- Mg3B5C (#189): r²SCAN ρ_calc 2.82 g/cm^3, energy above the convex hull of competing phases 2 meV per atom, cohesive energy (E_coh) 5.03 eV per atom, DOS(EF) 0.10 per eV per atom
- CdMn7In16O32 (P-43m): r2SCAN+U ρ_calc 6.34 g/cm^3, energy above the convex hull of competing phases 1 meV per atom
- Sr3WO6 (Cmce): r2SCAN+U ρ_calc 6.19 g/cm^3, energy above the convex hull of competing phases 16 meV per atom
- GeV2O6 (#12): r2SCAN+U ρ_calc 4.93 g/cm^3, energy above the convex hull of competing phases 41 meV per atom
- Pd2BaSb2 (#129): r²SCAN ρ_calc 8.03 g/cm^3, energy above the convex hull of competing phases -32 meV per atom, cohesive energy (E_coh) 3.93 eV per atom, DOS(EF) 0.51 per eV per atom
- Co3Te4I2 (#164): r2SCAN+D4 ρ_calc 7.13 g/cm^3, energy above the convex hull of competing phases 98 meV per atom, DOS(EF) 0.36 per eV per atom
- PtNiFe4 (#156): r²SCAN ρ_calc 10.52 g/cm^3, energy above the convex hull of competing phases 81 meV per atom, cohesive energy (E_coh) 4.93 eV per atom, DOS(EF) 1.02 per eV per atom
- KNa2CaFe2P3O12 (#15): r2SCAN+U ρ_calc 3.35 g/cm^3, energy above the convex hull of competing phases 34 meV per atom
- InSbSeS2 (#166): optB86b-vdW ρ_calc 5.15 g/cm^3, energy above the convex hull of competing phases 40 meV per atom
- InSc4CdO8 (#216): r²SCAN ρ_calc 4.81 g/cm^3, energy above the convex hull of competing phases 127 meV per atom, cohesive energy (E_coh) 6.07 eV per atom, DOS(EF) 0.25 per eV per atom
- RuLa3N5 (#62): r2SCAN+rVV10 ρ_calc 6.79 g/cm^3, cohesive energy (E_coh) 5.86 eV per atom
- Ni6SbO8 (#225): r²SCAN ρ_calc 6.52 g/cm^3, energy above the convex hull of competing phases 139 meV per atom, cohesive energy (E_coh) 4.65 eV per atom, DOS(EF) 0.53 per eV per atom
- AuTaHf (#129): r²SCAN ρ_calc 16.34 g/cm^3, energy above the convex hull of competing phases 36 meV per atom, cohesive energy (E_coh) 6.27 eV per atom, DOS(EF) 0.75 per eV per atom
- Rh9La3SiB5 (#189): r²SCAN ρ_calc 9.26 g/cm^3, cohesive energy (E_coh) 6.11 eV per atom, DOS(EF) 0.374 per eV per atom
- Nb2Zr (#164): r²SCAN ρ_calc 7.85 g/cm^3, energy above the convex hull of competing phases 71 meV per atom, cohesive energy (E_coh) 6.09 eV per atom, DOS(EF) 1.23 per eV per atom
- InZn2LiTe4 (#63): r²SCAN ρ_calc 4.89 g/cm^3, energy above the convex hull of competing phases 57 meV per atom, cohesive energy (E_coh) 2.62 eV per atom
- Al2Si2O7 (#12): r²SCAN ρ_calc 3.43 g/cm^3, energy above the convex hull of competing phases 81 meV per atom, cohesive energy (E_coh) 6.38 eV per atom [lab value: Al2Si2O7 (metakaolinite): density 2.6 g/cm³ (298 K)]
- Co3RuN4 (P-43m): r²SCAN ρ_calc 6.83 g/cm^3, energy above the convex hull of competing phases 118 meV per atom, cohesive energy (E_coh) 4.84 eV per atom, DOS(EF) 0.47 per eV per atom
- Ba8Bi3C6H6Te3I4F15 (#143): rev-vdW-DF2 ρ_calc 5.24 g/cm^3, energy above the convex hull of competing phases 31 meV per atom, DOS(EF) 0.02 per eV per atom
- Y3C2 (P-3m1): r2SCAN+D4 ρ_calc 4.59 g/cm^3, energy above the convex hull of competing phases 10 meV per atom, DOS(EF) 0.34 per eV per atom
- Cd2Cs2Te3 (#15): r²SCAN ρ_calc 4.94 g/cm^3, energy above the convex hull of competing phases 35 meV per atom, cohesive energy (E_coh) 2.41 eV per atom
- AlPtDy (#62): r²SCAN ρ_calc 10.95 g/cm^3, energy above the convex hull of competing phases -71 meV per atom, DOS(EF) 0.44 per eV per atom
- LuS2 (#71): r²SCAN ρ_calc 6.21 g/cm^3, cohesive energy (E_coh) 5.28 eV per atom
- CeCmO4 (R-3m): r²SCAN ρ_calc 9.39 g/cm^3, energy above the convex hull of competing phases 9 meV per atom, cohesive energy (E_coh) 6.55 eV per atom
- Lu3CaCO3 (#214): r²SCAN ρ_calc 9.56 g/cm^3, energy above the convex hull of competing phases 2 meV per atom, cohesive energy (E_coh) 6.48 eV per atom, DOS(EF) 0.21 per eV per atom
- Nb3HfC4 (#164): PBEsol ρ_calc 9.31 g/cm^3, energy above the convex hull of competing phases 35 meV per atom, DOS(EF) 0.46 per eV per atom
- ScAl7N8 (Cm): r²SCAN ρ_calc 3.30 g/cm^3, energy above the convex hull of competing phases 84 meV per atom, cohesive energy (E_coh) 5.83 eV per atom
- SnAg3Ge3SiP6 (#8): r2SCAN+rVV10 ρ_calc 5.23 g/cm^3, energy above the convex hull of competing phases -1 meV per atom, cohesive energy (E_coh) 3.76 eV per atom
- MgSb2Te2Se2 (#166): vdW-DF-cx ρ_calc 5.84 g/cm^3, energy above the convex hull of competing phases 32 meV per atom
- Bi2SiTe4 (R-3m): r2SCAN+rVV10 ρ_calc 7.13 g/cm^3, energy above the convex hull of competing phases 130 meV per atom, cohesive energy (E_coh) 2.95 eV per atom
- ZnBa3Sb2O9 (#164): r²SCAN ρ_calc 6.99 g/cm^3, cohesive energy (E_coh) 4.87 eV per atom
- Tm12Ca3H4O12F14 (#164): r²SCAN ρ_calc 7.74 g/cm^3, energy above the convex hull of competing phases 35 meV per atom